First-principles data

At the HSE06 level, a neutral gold-site vacancy in Pt9AuCu2 [P4/mmm, no. 123] (48-site supercell) shows an electronic DOS in a window of about ±0.4 eV centered on the Fermi energy of 0.614 states/eV per atom.
At the r2SCAN level, Bi substituting for Sb in Pd5Cu2Sb [Fmmm] (1 in 4) shows an electronic DOS in a window of about ±0.4 eV centered on the Fermi energy of 0.479 states/eV per atom.
According to DD-r²SCANH, SrB2F8 [C2/m, no. 12] has a calculated largest gap near EF of 14.88 eV and a calculated HOMO-LUMO energy gap ΔEHL of 14.88 eV.
At the rSCAN level, RbGa2F7 [Cmmm, no. 65] shows a calculated energy band gap of 4.81 eV.
According to r2SCAN, a chlorine atom occupying a tellurium lattice site in Ga2S2Te [I41md, no. 109] (1-in-6 replacement) has a total magnetic moment per cell of 1 Bohr magnetons and a largest on-site spin moment of 0.143 Bohr magnetons.
According to SOGGA, Pt4Cu3AgBi8 [P-3m1] has a formation energy of -0.13 eV/atom.
According to SevenNet-l3i5 (machine-learned potential), ordered Ta0.75Nb0.25Zn3 [P-6m2, no. 187] has an elastic stiffness coefficient c44 of 18.38 GPa, a maximum phonon frequency at Γ (simulation cell) of 213.1 1/cm, an enthalpy of mixing ΔH_mix from the P-6m2 end members TaZn3 and NbZn3 of -0.990 meV/atom and a ν_VRH of 0.437.
At the HISS level, ZrSn2S2Se4 [C2/m, no. 12] shows a calculated energy band gap of 1.23 eV.
At the BLYP level, the (001) surface of WCr [Imma] (4.3 Å film) shows an E_vac − EF of 3.99 eV.
According to HSE06, Y3PtIn5 [P-62m] (remark: doubtful: it includes the strain energy of another functional's geometry) has a formation energy of -0.81 eV/atom.
According to HSE06, a (100) slab of TiSiSb [P4/nmm, no. 129] (d_slab = 9.0 Å) has an E_vac − EF of 4.36 eV.
According to r²SCAN+D3(BJ), a sheet of AgBrCl [Cm, no. 8] (1L) has an electronic DOS in a window of about ±0.2 eV centered on the Fermi energy of 0.988 states/eV per atom.
According to HSE06, a neutral Nb vacancy in Nb2Rh3Zn [P4/mmm] (24-atom cell) has an electronic DOS in a window of about ±0.4 eV centered on the Fermi energy of 0.494 states/eV per atom.
According to rev-vdW-DF2, Ge substituting for Ga in Mg2PtGaO6 [R3] (1 in 4) has an electronic DOS in a window of about ±0.4 eV centered on the Fermi energy of 0.395 states/eV per atom.
According to WC, a (010) slab of Sn2Te5 [C2/m, no. 12] (d_slab = 6.4 Å) (remark: doubtful: it includes the strain energy of another functional's geometry) has a surface formation energy of 0.36 J/m^2.
According to HSE06, a (110) slab of Mn2AlSi [P4/mmm, no. 123] (d_slab = 4.1 Å) has a total magnetic moment per atom of 1.78 μB/atom.